Q: What does HSE03 give for half-Heusler MnPtSn?
A: The calculated band gap is 0.0 eV.

Q: What does DFT (r2SCAN) give for MoSe2 (space group P42/mnm)?
A: The electronic density of states near the Fermi level (within about 0.2 eV) is 0.675 states/eV per atom.